| formula | case | theory | remark | Bader charge of O (ground state) [e] | Bader charge of O (with the core hole, counting its charge) [e] | adsorbate's gain of Bader electrons with the core hole (which overstates the charge transfer) |
|---|---|---|---|---|---|---|
| amorphous SiO2 with 4.1 OH per nm² | O atom (in a molecule with no bond to the surface; bonded to C and Si; accepting an H bond from O) of intact adsorbed (3-aminopropyl)triethoxysilane, coverage 0.69 per nm² | r2SCAN on r2SCAN+rVV10 geometries | one small patch, and a learned potential made the glass; the surface is metastable, as it has a lower form | -1.39 | -0.80 | 0.07 |